Calculated properties

r²SCAN+rVV10 predicts that the hydroxylated (0001) surface of α-Al2O3, carrying 15.3 bridging OH per nm², with 5.8 HCl per nm² adsorbed (1.37 nm² surface cell) (remark: from a provisional projection) has a mean ICOHP of the intact O–Al back bonds before modification, for surface O bonded to 1 H of the added atoms of -5.12 eV and a mean ICOHP of remaining oxygen–aluminum back bonds after the modification at surface O attached to 1 added H of -3.82 eV.
r²SCAN+rVV10 gives Br adsorbed on clean Al(110), coverage 6.7 nm⁻² (0.90 nm² surface cell) (remark: from a provisional projection) a back-bond strength as mean ICOHP before modification, Al–Al bonds that stay intact at surface Al bonding to 1 added Br of -2.21 eV and an average back-bond ICOHP to Al after surface modification (unbroken bonds, surface Al with 1 added Br) of -2.09 eV.
r²SCAN+rVV10 gives the clean NiAl(110) surface after uptake of 13.0 Cl atoms/nm² (0.92 nm² surface cell) (remark: a rebuilt layer, which a real surface needn't reach; from a provisional projection) a mean ICOHP of the intact Ni–Al back bonds before modification, for surface Ni bonded to 1 Cl of the added atoms of -1.55 eV and a mean ICOHP of remaining nickel–aluminum back bonds after the modification at surface Ni attached to 1 added Cl of -1.56 eV.
r²SCAN+rVV10 predicts that AlN(10-10), with one OH on each top Al and one H on each top N, after adsorbing 2.2 HF per nm² (0.93 nm² surface cell) (remark: a rebuilt layer, which a real surface needn't reach; from a provisional projection; the starting surface has a lower form) has a mean N–Al back-bond ICOHP on the unmodified surface (bonds that stay intact, surface N later lifted and bonded to 1 added H) of -5.42 eV and a mean ICOHP after surface treatment for the intact nitrogen–aluminum back bonds of a lifted surface N attached to 1 added H of -5.19 eV.